Calculated properties

crystal & symmetry & system & functional & result \\
\hline
CuGa₂Ru & P4/mmm & - & HSEsol+SOC & N(E) within ~0.2 eV of EF 0.317 states/eV per atom; ⟨vF⟩ 7.759 10⁵ m/s \\
AlTa₈ & I4/mmm & +1% biaxial strain in the (001) plane, other dimensions held & r2SCAN & N(E) within ~0.2 eV of EF 0.979 states/eV per atom; energy relative to the unstrained structure 4.704 meV atom⁻¹; avg. in-plane stress (+ = tension) 3.965 GPa \\
C11b Cr2Al & I4/mmm & - & r2SCAN & N(E) within ~0.2 eV of EF 0.786 states/eV per atom; ⟨vF⟩ 2.993 10⁵ m/s \\
GaMg₄Pd & I422 & - & rMS-RPBEl & N(E) within ~0.2 eV of EF 0.333 states/eV per atom \\
PtV₅ & Cmmm & on the lattice of V5Ni & r2SCAN & N(E) within ~0.2 eV of EF 0.758 states/eV per atom \\
Co₂GaY₃ & P4/mmm & -1.5% biaxial strain in the (001) plane & HLE17 & N(E) within ~0.2 eV of EF 0.514 states/eV per atom; spin polarization near the Fermi level -6.86 %; maximum spin magnetic moment on a single atom 1.488 μ_B \\
AlHf₂Nb & P4/mmm & on the lattice of Hf2ZrAl & HISS & N(E) within ~0.2 eV of EF 0.519 states/eV per atom; ⟨vF⟩ 4.041 10⁵ m/s \\
ordered In₀.₅Ga₀.₅P₀.₅Sb₀.₅ & P3m1 & on the lattice of InGaAsSb & PBEsol & N(E) within ~0.2 eV of EF 0.163 states/eV per atom; ⟨vF⟩ 3.367 10⁵ m/s \\
Ir₂Si₃Ti₃ & P6̄2m & - & optB88-vdW & N(E) within ~0.2 eV of EF 0.703 states/eV per atom \\
AgAuCu₂Sn₂ & I4mm & +5.4% shear strain between [110] and [001] & PBEsol+D3 & N(E) within ~0.2 eV of EF 0.315 states/eV per atom \\
Au₃Ti & I4/mmm & - & HISS & N(E) within ~0.2 eV of EF 0.538 states/eV per atom; ⟨vF⟩ 5.111 10⁵ m/s \\
As₂LaNiPd & I4̄m2 & - & rev-vdW-DF2 & N(E) within ~0.2 eV of EF 0.409 states/eV per atom \\
AuBaLaO₄ & I4mm & - & r2SCAN & N(E) within ~0.2 eV of EF 0.383 states/eV per atom \\
BIn₂LaNi₂ & P4/mmm & - & PBEsol & N(E) within ~0.2 eV of EF 0.665 states/eV per atom; polycrystalline shear modulus in the Voigt-Reuss-Hill approximation 58.18 GPa; Young's modulus E in the Hill approximation 148.9 GPa; C11 207.7 GPa; C12 73.03 GPa; C13 75.35 GPa \\
CHf₂Mo₂N₂ & Imm2 & - & BEEF-vdW & N(E) within ~0.2 eV of EF 0.487 states/eV per atom \\
Ir₂RuW & Amm2 & - & rev-vdW-DF2 & N(E) within ~0.2 eV of EF 0.435 states/eV per atom \\
CaIr₄Y & F4̄3m & +3% biaxial strain in the (001) plane & HISS & N(E) within ~0.2 eV of EF 0.647 states/eV per atom; energy relative to the unstrained structure 25.73 meV atom⁻¹; avg. in-plane stress (+ = tension) 7.621 GPa \\
BNiW & Cmcm & - & r2SCAN & N(E) within ~0.2 eV of EF 0.476 states/eV per atom; free-carrier plasma energy averaged over all directions 5.094 eV; mean ρ0 × λ over crystal directions 9.778 10⁻¹⁶ Ω m² \\
As₅BIn₄ & R3m & - & r2SCAN+rVV10 & N(E) within ~0.2 eV of EF 0.040 states/eV per atom \\
Ag₅Pd & R32 & - & PBEsol & N(E) within ~0.2 eV of EF 0.289 states/eV per atom \\
InMg₃Pd₂ & P4/mmm & - & r2SCAN & N(E) within ~0.2 eV of EF 0.327 states/eV per atom; free-carrier plasma energy averaged over all directions 6.986 eV; ab-plane unscreened plasma frequency 6.828 eV; Drude plasma frequency for light polarized along c 7.291 eV; mean ρ0 × λ over crystal directions 10.84 10⁻¹⁶ Ω m²; (ρλ)_ab 11.04 10⁻¹⁶ Ω m² \\
Tl2Ga2AlAs5 & R3m & - & PBEsol & N(E) within ~0.2 eV of EF 0.034 states/eV per atom; polycrystalline shear modulus in the Voigt-Reuss-Hill approximation 29.78 GPa; Young's modulus E in the Hill approximation 76.35 GPa; C11 102.2 GPa; C12 38.24 GPa; C13 32.62 GPa \\
zinc-blende copper monoxide & - & +2.4% uniaxial strain along [110] & LDA & N(E) within ~0.2 eV of EF 1.115 states/eV per atom; ⟨vF⟩ 2.895 10⁵ m/s; energy relative to the unstrained structure 0.955 meV atom⁻¹; uniaxial normal stress (compression negative) 1.333 GPa \\
AsB₄N₂P & Pm & at 1.5 GPa & r2SCAN+rVV10 & N(E) within ~0.2 eV of EF 0.015 states/eV per atom \\
Ge₂IrPt & Pmc2₁ & - & r2SCAN & N(E) within ~0.2 eV of EF 0.143 states/eV per atom \\
CuSn₂ & C2/c & - & r2SCAN+SOC & N(E) within ~0.2 eV of EF 0.402 states/eV per atom \\
Sc3NbN4 & Cmmm & - & PBEsol & N(E) within ~0.2 eV of EF 0.240 states/eV per atom; polycrystalline shear modulus in the Voigt-Reuss-Hill approximation 181.4 GPa; Young's modulus E in the Hill approximation 436.6 GPa; Poisson's ratio from the Hill-averaged bulk and shear moduli 0.203; aggregate compressional wave velocity VP 9.461 km s⁻¹; isotropic aggregate VS 5.775 km s⁻¹ \\
CaHfSb₂ & R3m & - & HSE06 & N(E) within ~0.2 eV of EF 0.192 states/eV per atom; ⟨vF⟩ 5.552 10⁵ m/s \\
Al₄Ni₃Pt & Pmmm & - & PBEsol & N(E) within ~0.2 eV of EF 0.356 states/eV per atom; polycrystalline shear modulus in the Voigt-Reuss-Hill approximation 67.68 GPa; Young's modulus E in the Hill approximation 180.3 GPa; Poisson's ratio from the Hill-averaged bulk and shear moduli 0.332; aggregate compressional wave velocity VP 5.809 km s⁻¹; isotropic aggregate VS 2.911 km s⁻¹ \\
TeTi₅ & Cmmm & at 4 GPa & WC & N(E) within ~0.2 eV of EF 1.295 states/eV per atom \\
GaSb₃Se₄Te₂ & R3m & +1.6% biaxial strain in the (0001) plane & rVV10 & N(E) within ~0.2 eV of EF 0.129 states/eV per atom; energy relative to the unstrained structure 3.022 meV atom⁻¹; avg. in-plane stress (+ = tension) 1.063 GPa \\
ordered Fe₃Sn₀.₅Si₀.₅ & P4/mmm & - & AM05 & N(E) within ~0.2 eV of EF 0.795 states/eV per atom; spin polarization near the Fermi level -30.59 %; maximum spin magnetic moment on a single atom 2.613 μ_B \\